1. monoclinic ZrO<sub>2</sub> of space group P21/c doped with Al (6.25% of cation sites) and Ge (3.12% of cation sites), compensated by vacancies on 1.56% of O sites, 0 GPa, Zr<sub>29</sub>Al<sub>2</sub>GeO<sub>63</sub> quasirandom supercell, single configuration: r2SCAN+rVV10 (remark: not checked against measurements) pseudocubic short-axis length 5.106 Å, intermediate pseudocubic lattice constant 5.148 Å, length of the longest pseudocubic cell edge 5.331 Å
2. amorphous Al<sub>2</sub>O<sub>3</sub> with 7.2 OH/nm², inhibitor layer of methoxytrimethylsilane (bound by SiMe3(OMe) + H* → SiC3H9* + CH4O), surface cell area 1.11 nm², 0.9 molecules nm⁻²: r2SCAN+rVV10 (remark: one patch of a glass that a learned potential made; sensitive to the site; the slab has a lower form; this layer may not form) highest occupied level of the slab relative to vacuum -6.45 eV, lowest unoccupied eigenvalue of the slab, aligned to the vacuum level -2.31 eV
3. overall reaction MoBr<sub>4</sub>(g) + 8 SiH<sub>2</sub>I<sub>2</sub>(g) = MoSi<sub>2</sub>(s) + 4 SiI<sub>4</sub>(g) + 2 SiBr<sub>2</sub>(g) + 8 H<sub>2</sub>(g): r2SCAN+rVV10//rev-vdW-DF2 (remark: this method missed its lab check, putting depositions too far uphill) ΔE<sub>elec</sub> of reaction -0.29 eV, free energy change of the reaction at 200 °C, 1 bar of each gas -2.57 eV, free energy change of the reaction at 300 °C, 1 bar of each gas -2.98 eV, free energy change of the reaction at 400 °C, 1 bar of each gas -3.40 eV
4. oxygen vacancy defect in an amorphous Al<sub>2</sub>O<sub>3</sub> capacitor with top and bottom TaN(001) electrodes and 4.8 more oxygen atoms per nm², amorphous Al<sub>2</sub>O<sub>3</sub> region, 5.7 Å away from the last atomic plane of the electrode at interface 2, bonded to 3×Al, 8.0×10¹³ cm⁻²: LAK (remark: one site in one model; unstable Bader basins) number of electrons the electrode gains from the defect, from Bader analysis -0.01
5. C-type yttrium oxide, diffusion of interstitial chlorine, path: the lowest for long-range travel, charge -1: DFT-HSE06 (remark: a rival form or path lies close; not checked against measurements) ΔV<sub>m</sub> (> 0 if the migration barrier rises under compression) 2.2 Å³, strain derivative of the migration barrier for biaxial strain in the (001) plane (tensile positive), minimum over orientations -63 meV/%, biaxial strain sensitivity of the activation energy for migration, (001) plane, tension positive, signed maximum over orientations 54 meV/%, lower limit over orientations of the slope of hopping barrier versus tensile strain, uniaxial loading along [110] -57 meV/%, largest (most positive) strain coefficient of the migration energy among orientations, under uniaxial tension along [110] 46 meV/%
6. ZB indium phosphide, Y<sub>In</sub> center: DD-RSH-CAM distance between Y and its nearest neighbor P in the 0 charge state 2.63 Å, Δr(Y) from the lattice site, q = 0 0.13 Å
7. layered hexagonal (held flat) AlN with Li on 4.17% of the cation sites and Ti on 8.33% of the cation sites, stress-free, one quasi-random Al42Ti4Li2N48 cell: r2SCAN+rVV10 (remark: not checked against measurements) energy above the wurtzite phase 137.5 meV per formula unit
8. intermediate 2 of the Si(OSiH<sub>3</sub>)F<sub>2</sub>-OSiH<sub>3</sub> + NH<sub>2</sub>O⁻ reaction in water (Si–O scission, cluster model of SiO<sub>2</sub>), 3 further explicit waters, etchant at 1 mol/L, associative path; at this point: adduct: B3LYP-D4/C-PCM Si–O(leaving group) distance 1.752 Å
9. the reaction CH3CH2CHC* → CH3CHCHC* + H* on Rh(211): harmonic transition-state theory on r2SCAN+rVV10//rev-vdW-DF2 (remark: the same calculation in rev-vdW-DF2 missed its lab check on barriers; the slab's lower magnetic state isn't used) 200 °C forward rate constant, log10(k/s⁻¹) 12.2, 300 °C forward rate constant, log10(k/s⁻¹) 12.3, 400 °C forward rate constant, log10(k/s⁻¹) 12.3, log₁₀(k_−1/s⁻¹), reverse step, per site with θ = 1 for each reacting adsorbate, T = 300 °C 6.6
10. amorphous In-Ga-Zn-O (In:Ga:Zn = 1:3:6), metal with the most spin at an O vacancy holding one H (charge 0; with one electron trapped on metals): LAK on r2SCAN geometries (remark: not checked against measurements; a learned potential made the glass; the isotropic part lacks core polarization; such forms are almost never the stable ones; most sites may ionize in a larger cell) isotropic ⁶⁷Zn hyperfine coupling (mean over 5 sites where that is Zn) 370 MHz, isotropic ⁶⁷Zn hyperfine coupling (lowest of 5 sites where that is Zn) 269 MHz, isotropic ⁶⁷Zn hyperfine coupling (highest of 5 sites where that is Zn) 456 MHz, scatter (1σ) of the isotropic ⁶⁷Zn hyperfine coupling (over 5 sites where that is Zn) 73 MHz
11. CH<sub>3</sub>NC(CH<sub>3</sub>)NC(ads) → CH<sub>2</sub>NC(CH<sub>3</sub>)NC(ads) + H(ads) on CoSi(100) with mixed Co/Si termination: harmonic transition-state theory on rev-vdW-DF2 (remark: this method missed its lab check on barriers) 200 °C forward rate constant, log10(k/s⁻¹) 6.1, 300 °C forward rate constant, log10(k/s⁻¹) 7.1, 400 °C forward rate constant, log10(k/s⁻¹) 7.8, log₁₀(k_−1/s⁻¹), reverse step, per site with θ = 1 for each reacting adsorbate, T = 300 °C 9.2
12. O vacancy in the vicinity of the a-InGaZn<sub>4</sub>O<sub>7</sub>/a-HfO<sub>2</sub> interface, 1.8 Å into the amorphous InGaZn4O7 from interface 1, total charge +1, reaction: H in the O vacancy → the vacancy + H on a nearby anion: r2SCAN + harmonic transition-state theory (remark: one path at one site in one model; the products have a lower arrangement; only H's modes are counted; no tunnelling; not checked against measurements) factor by which the reverse reaction is faster with hydrogen than with deuterium at 125 °C 4.3, factor by which the reverse reaction is faster with hydrogen than with deuterium at 400 °C 2.5
13. gaseous BH(AsH3), name: (arsine)hydridoboron: PBE0-D3(BJ)//ωB97X-D3(BJ) (remark: not checked against measurements) E(neutral) − E(anion) at the rearranged anion geometry 0.89 eV
14. aqueous W-O scission with OH⁻ as the etching species (WO<sub>2</sub>(OH)-OWO<sub>2</sub>OH cluster for WO<sub>3</sub>), no further explicit waters, etchant at 1 mol/L, hydrolysis: PBE0-D3(BJ)/SMD//B3LYP-D4 (remark: this method missed its lab check; the change with temperature is unreliable; the metal has fewer neighbors than in many solids, so may react far more easily than its film; the metal may hold too few waters; with so few waters the separated reactants lie too high, so the etchant seems too reactive; ωB97M-V's barriers on metals are below measured ones; forms with a further bridge, which can be much lower, were left out) log10 k (Eyring, per bond, k in s⁻¹, 80 °C, 1 M etchant) 9.3
15. a-Si<sub>3</sub>N<sub>4</sub> with 4.3 NH<sub>2</sub>/nm² and 4.3 NH/nm², surface N atom (bonded to 2 H, and to C of the adsorbate; 0.9 Å above the adsorbate-free surface's top heavy atom) beside reacted CO2 (turned into CH2NO2 (with NH2 from the slab, on Si)), at a coverage of 0.86/nm²: PBEsol ΔSCF on r2SCAN+rVV10 geometries (remark: its lab check passed, but had no case like this; one small patch, and a learned potential made the glass; the surface is metastable, as it has a lower form; other products may be lower) N 1s XPS binding energy referred to the vacuum level of the surface before adsorption and calibrated to a single measured peak 404.91 eV, N 1s core-level shift with respect to the substrate line 3.75 eV
16. SiMe2(OMe)2 adsorbed on bare Cu(111), 1.14 intact molecules per nm²: r2SCAN+rVV10 (remark: this method missed its lab check) E<sub>ad</sub> (negative values indicate attraction to the surface) -0.83 eV
17. gas-phase reaction BMe2Et → BMeEt + Me: a collision-limit estimate on r2SCAN-D4//PBE0-D3(BJ) (remark: not checked against measurements) log10 of an upper bound on the high-pressure rate constant in s⁻¹ at 200 °C -25.3, log10 of an upper bound on the high-pressure rate constant in s⁻¹ at 300 °C -17.5, log10 of an upper bound on the high-pressure rate constant in s⁻¹ at 400 °C -12.1
18. H-terminated Si(110) except at the reaction site, reaction H2S(g) → SH* + H* (dissociative adsorption) at two bonded surface atoms (bare Si and bare Si), 1.25 nm² supercell: transition-state theory on HSE06-D3(BJ)//r2SCAN+rVV10 with a CCSD(T) cluster correction (remark: r2SCAN+rVV10 missed its lab check on barriers) log10 of the number of barrier crossings per second per free site from the gas at 1 Torr, 600 °C 4.7, log10 of the number of barrier crossings per second per free site from the gas at 1 Torr, 800 °C 4.2, log10 of the number of barrier crossings per second per free site from the gas at 1 Torr, 1000 °C 3.9, base-10 logarithm of the rate constant (s⁻¹) at 400 °C, with the adsorbed state as the initial state 11.0, base-10 logarithm of the rate constant (s⁻¹) at 600 °C, with the adsorbed state as the initial state 11.4, base-10 logarithm of the rate constant (s⁻¹) at 800 °C, with the adsorbed state as the initial state 11.6
19. (001) silicon with HfO<sub>2</sub> over a nitrogen-containing SiO<sub>2</sub> interlayer, O atom (bonded to 1 Si at 1.63 Å and 2 Hf at 2.26 to 2.30 Å; 1.8 Å into the amorphous SiO2 from the SiO2/HfO2 interface nearest the channel's upper face) in a stack: PBEsol ΔSCF on HSE06 geometries (remark: atoms' shifts narrowly missed their lab check; one small model of the interface) O 1s CLS (ref. mean BE inside a-SiO<sub>2</sub> on the upper channel surface) -0.92 eV, oxygen 1s chemical shift excluding final-state screening, referred to the average photoemission line inside the amorphous SiO<sub>2</sub> on the upper surface of the channel -0.33 eV, final-state (FS) part of the oxygen 1s photoemission shift, measured from the average line inside the amorphous SiO<sub>2</sub> atop the channel -0.59 eV
20. initially unpassivated aluminum (110) surface with fluorine adsorbed to an areal density of 1.1 atoms/nm², removal of one surface atom as AlF(g), 0.90 nm² supercell: rev-vdW-DF2//r2SCAN+rVV10 (remark: not checked against measurements; an upper bound) removal energy at the easiest site found, with any ligands taken from the surface 1.82 eV
21. Cu_Ga with added H near the a-Al<sub>2</sub>O<sub>3</sub>/a-InGaZnO<sub>4</sub> interface, at a depth of 1.9 Å in amorphous InGaZnO<sub>4</sub> from interface 1: DFT-HSE06 (remark: one site in one model; includes a wider rearrangement of the stack; its depth differs with its charge; not checked against measurements) binding energy E<sub>b</sub> referenced to an isolated H atom, positive for a bound state, with the defect charge unchanged at +2 3.83 eV, binding energy E<sub>b</sub> referenced to an isolated H atom, positive for a bound state, with the defect charge unchanged at +1 4.32 eV, binding energy E<sub>b</sub> referenced to an isolated H atom, positive for a bound state, for the Fermi level at the valence band maximum of amorphous InGaZnO<sub>4</sub> 4.87 eV
22. aqueous conversion of [TiO(C2H4NO2)(OH)2(H2O)]⁻ (distorted octahedral, singlet, ligand bound by 1 amine N and 1 carboxyl O) to [Ti(C2H4NO2)(OH)4]⁻ (octahedral, singlet, ligand bound by 1 amine N and 1 carboxyl O), balanced by liquid water; ligand, in any protonation state: glycinate: PBE0-D3(BJ)/SMD//B3LYP-D4 with no outer waters (remark: not checked against measurements) Gibbs energy change under standard-state conditions at 25 °C -1.1 kJ mol⁻¹
23. wurtzite ZnO (space group P63mc), N on O's site, charge 0, Cs but nearly C3v symmetry, atom: the defect's N, with 4 Zn as neighbours: RPBE at r2SCAN's lattice highest local vibrational mode (LVM) frequency with only this atom allowed to move 543 1/cm
24. 2×1-reconstructed Si(001), otherwise H-terminated, reaction SiH3Cl(g) → SiH3* + Cl* (dissociative adsorption; SiH3 goes to the Ge atom and Cl to the Si atom) at neighbouring atoms of two dimers in one row (bare Si and bare Ge), 2.36 nm² supercell: HSE06-D3(BJ)//r2SCAN+rVV10 (remark: r2SCAN+rVV10 missed its lab check on barriers) transition-state energy relative to the adsorbed state 0.30 eV, saddle-point energy relative to the separated reactants -0.36 eV, energy barrier of the reverse step 2.20 eV, overall kinetic barrier (largest cumulative energy climb between any state and a later one) 0.30 eV